DFT results

At the RPBE//rev-vdW-DF2 level, CCHCHC(C)C(a) → CCHCHCC(a) + C(a) on Ir(211) precovered with 3.7 × 10¹⁴ O atoms/cm² (1.09 nm² cell) (remark: not checked against measurements) shows a reaction energy (each species adsorbed separately) of -0.29 eV.